First-principles data

| crystal | symmetry | case | theory | remark | result |
|---|---|---|---|---|---|
| TiMo3Se3Te5 | P3m1 | +3% biaxial strain in the (0001) plane, other dimensions held | rev-vdW-DF2 | doubtful | E(ε) − E(0) 19.33 meV atom⁻¹ |
| AlTiNbO6 | P4_2nm | +3% uniaxial strain along [110], other dimensions held | MACE-MPA-0 (machine-learned potential) | - | E(ε) − E(0) 10.90 meV atom⁻¹; uniaxial stress σ (positive in tension) 10.42 GPa |